Compound, Symmetry, System, Functional, Result
monoclinic InSb2S4Cl (1 0 -1), C2/m, "terminated by SCl over Sb, from the bulk band edges", HSE06, electron affinity 4.1 eV
anti-Ruddlesden–Popper Ca4As2O, I4/mmm, "(101) surface, ending in CaO over Ca, from the bulk band edges", r²SCAN, ionization potential 2.5 eV
tetragonal copper iron sulfide (1 0 1), I-42d, "terminated by half a plane of S over Fe, S and Cu, from the bulk band edges", HSE06, ionization potential 6.8 eV
Ag2FeSnS4, I-42m, "(001) surface, ending in half a plane of Ag over 2 S, pattern: 2 of 2 that end so, from the bulk band edges", HSE06, electron affinity 4.0 eV
triclinic SrCuO2(O2), P-1, "(0 1 1)-oriented surface, terminated by O over SrO", r²SCAN, surface energy 0.4 J/m2
tetragonal Zr4Cr4Si7 (1 1 0), I4/mmm, "terminated by 0.5 Si (out of 3 Si) over half a plane of Cr, 2.5 Si (out of 3 Si) and 2 Si", r²SCAN, tensile surface stress averaged over directions 0.9 N/m
yavapaiite-type BaGe(PO4)2, -, Ge vacancy (V(Ge)), r²SCAN with HSE06 band edges, transition level above valence band (-3/-4) 4.29 eV; transition level below conduction band (-3/-4) 2.25 eV
zinc-blende gallium arsenide, F-43m, Mg–Si complex (Mg(Ga)–Si(Ga)), HSE06, binding energy (positive if they attract) (Fermi level at the valence band's top) 0.32 eV; binding energy (positive if they attract) (Fermi level at mid-gap) 0.32 eV; binding energy (positive if they attract) (Fermi level at the conduction band's bottom) 0.32 eV; binding energy (positive if they attract) (between neutral defects) 1.67 eV